First-principles data

[transition-state theory on r2SCAN+rVV10] clean (0001) facet of Ru, reaction Hf(NMe2)4 → Hf(NMe2)3* + NMe2* (Hf(NMe2)4 = tetrakis(dimethylamido)hafnium) at a full inhibitor layer of butanoic acid (bound by nPrCOOH → C4H7O2* + ½ H2; 6.3 per nm²), less one molecule per cell,, 1.57 nm² supercell, gas pressure 10 Pa (remark: not checked against measurements; from a constrained structure, not a true saddle; with estimated vibrations): log10 of the prefactor of the reaction from the adsorbed state in s⁻¹ at 250 °C = 8.6, log10[k(250 °C)/s⁻¹] for the adsorbed precursor state reacting = -33.3
[transition-state theory on r2SCAN+rVV10] a-Al₂O₃ slab with 7.2 surface OH per nm², reaction MoOF4 → MoOF3* + F* at a full inhibitor layer of acetic acid (bound by AcOH + OH* → C2H3O2* + H2O; 5.4 per nm²), less one molecule per cell,, 1.11 nm² supercell, gas pressure 10 Pa (remark: not checked against measurements; one patch of a glass that a learned potential made; the reference layer relaxed to a lower form; the slab has a lower form; with estimated vibrations): log10 of the prefactor of the reaction from the adsorbed state in s⁻¹ at 400 °C = 13.2, log10[k(400 °C)/s⁻¹] for the adsorbed precursor state reacting = 3.4
[transition-state theory on r2SCAN+rVV10] TiN (100), bare, reaction [C6H6N]* + Ru(PhEt)(Et-chd) → [C6H6N]Ru(PhEt)* + Et-chd (Ru(PhEt)(Et-chd) = (1-ethyl-1,4-cyclohexadiene)(ethylbenzene)ruthenium) at a full inhibitor layer of aniline (bound by aniline → C6H6N* + ½ H2; 4.5 per nm²), 1.78 nm² supercell, gas pressure 10 Pa (remark: not checked against measurements; from a constrained structure, not a true saddle; its electronic state is in doubt; with estimated vibrations): log10 of the prefactor of the reaction from the adsorbed state in s⁻¹ at 250 °C = 13.9, log10[k(250 °C)/s⁻¹] for the adsorbed precursor state reacting = -46.1
[transition-state theory on r2SCAN+rVV10] methyl-functionalized amorphous SiO₂ (model of SiOCH) with 2.8 Si-CH₃/nm² and 1.4 OH/nm², reaction [C7H5O2]* + Ru(tmm)(CO)3 → [C7H5O2]Ru(tmm)(CO)2* + CO (Ru(tmm)(CO)3 = tricarbonyl(trimethylenemethane)ruthenium) at a full inhibitor layer of benzoic acid (bound by PhCOOH + OH* → C7H5O2* + H2O; 0.7 per nm²), 1.45 nm² supercell, gas pressure 10 Pa (remark: not checked against measurements; an unconfirmed saddle; one patch of a glass that a learned potential made; the slab may have a lower form; with estimated vibrations): log10 of the prefactor of the reaction from the adsorbed state in s⁻¹ at 250 °C = 13.1, log10[k(250 °C)/s⁻¹] for the adsorbed precursor state reacting = -5.5
[transition-state theory on r2SCAN+rVV10] non-crystalline Si₃N₄ with 4.3 surface NH₂ and 4.3 surface NH per square nanometer, reaction N-H* + Ru(EtCp)(dmpd) → N-Ru(dmpd)* + EtCpH (Ru(EtCp)(dmpd) = (2,4-dimethylpentadienyl)(ethylcyclopentadienyl)ruthenium) at a full inhibitor layer of acetic acid (bound by AcOH + NH2* → C2H3O2* + NH3; 4.3 per nm²), 1.16 nm² supercell, gas pressure 10 Pa (remark: not checked against measurements; a spectator ligand has slipped on or left its metal; its edge-sharing tetrahedra may be unusually reactive; one patch of a glass that a learned potential made; the slab has a lower form; with estimated vibrations): log10 of the prefactor of the reaction from the adsorbed state in s⁻¹ at 250 °C = 12.4, log10[k(250 °C)/s⁻¹] for the adsorbed precursor state reacting = -19.6
[transition-state theory on r2SCAN+rVV10] clean (110) facet of W, reaction Mo(NtBu)2(NMe2)2 → Mo(NtBu)2(NMe2)* + NMe2* (Mo(NtBu)2(NMe2)2 = bis(tert-butylimido)bis(dimethylamido)molybdenum) at a full inhibitor layer of ethanol (bound by EtOH → C2H5O* + ½ H2; 6.7 per nm²), 1.48 nm² supercell, gas pressure 10 Pa (remark: not checked against measurements; a higher saddle may lie on the way; an unconfirmed saddle; the inhibitors move aside, over an unknown barrier; with estimated vibrations): log10 of the prefactor of the reaction from the adsorbed state in s⁻¹ at 250 °C = 9.3, log10[k(250 °C)/s⁻¹] for the adsorbed precursor state reacting = -29.7
[transition-state theory on r2SCAN+rVV10] bare Cu(111), reaction Ru(tmm)(CO)3 → Ru(CO)3* + tmm* (Ru(tmm)(CO)3 = tricarbonyl(trimethylenemethane)ruthenium) at a full inhibitor layer of 1-hexyne (bound by BuCCH → C6H9* + ½ H2; 6.1 per nm²), 1.48 nm² cell, gas at 10 Pa (remark: not checked against measurements; from a constrained structure, not a true saddle; the inhibitors move aside, over an unknown barrier; with estimated vibrations): log10 of the prefactor of the reaction from the adsorbed state in s⁻¹ at 250 °C = 13.3, log10[k(250 °C)/s⁻¹] for the adsorbed precursor state reacting = -26.1
[transition-state theory on r2SCAN+rVV10] 2×1-reconstructed Si(100) with both atoms of each dimer terminated by one H apiece, reaction Si-H* + SiH3Me → Si-SiH2Me* + H2 (SiH3Me = methylsilane), 1.18 nm² supercell, gas pressure 10 Pa (remark: this method missed its lab check on sticking probabilities; with estimated vibrations): log10 of the prefactor of the reaction from the adsorbed state in s⁻¹ at 250 °C = 12.4, log10[k(250 °C)/s⁻¹] for the adsorbed precursor state reacting = -10.2
[transition-state theory on r2SCAN+rVV10] OH-terminated a-WO₃ (4.1 OH/nm²) as a model for tungsten native oxide, reaction BuSH → SBu* + H* (by S-H scission; BuSH = butanethiol), 1.46 nm² supercell, gas pressure 10 Pa (remark: this method missed its lab check on sticking probabilities; one patch of a glass that a learned potential made; with estimated vibrations): log10 of the prefactor of the reaction from the adsorbed state in s⁻¹ at 250 °C = 12.9, log10[k(250 °C)/s⁻¹] for the adsorbed precursor state reacting = 1.7
[transition-state theory on r2SCAN+rVV10] aminated monoclinic HfO2(001), with 3.8 bridging NH2 and 3.8 bridging OH per nm², reaction SiMe3(NMe2) → SiMe3* + NMe2* (SiMe3(NMe2) = (dimethylamino)trimethylsilane), 1.06 nm² cell, gas at 10 Pa (remark: this method missed its lab check on sticking probabilities; the slab has a lower form; with estimated vibrations): log10 of the prefactor of the reaction from the adsorbed state in s⁻¹ at 250 °C = 10.9, log10[k(250 °C)/s⁻¹] for the adsorbed precursor state reacting = 1.4
[transition-state theory on r2SCAN+rVV10] clean (110) facet of Mo, reaction MoO2Cl2 → MoO2Cl* + Cl* at a full inhibitor layer of hexafluoroacetylacetone (enol) (bound by Hhfac → C5HO2F6* + ½ H2; 2.6 per nm²), less one molecule per cell,, 1.54 nm² supercell, gas pressure 10 Pa (remark: not checked against measurements; with estimated vibrations): log10 of the prefactor of the reaction from the adsorbed state in s⁻¹ at 400 °C = 13.2, log10[k(400 °C)/s⁻¹] for the adsorbed precursor state reacting = 11.9
[transition-state theory on r2SCAN+rVV10] Cu₂O(100) with bridging OH at an areal density of 5.6/nm², standing in for copper's native oxide, reaction TiCl4 → TiCl3* + Cl* (with one of the surface's OH pulled off it and onto the Ti, so that the unit has no bond to the surface), 1.43 nm² supercell, gas pressure 10 Pa (remark: this method missed its lab check on sticking probabilities; includes a rearrangement of the surface): log10 of the prefactor of the reaction from the adsorbed state in s⁻¹ at 250 °C = 12.3, log10[k(250 °C)/s⁻¹] for the adsorbed precursor state reacting = 11.9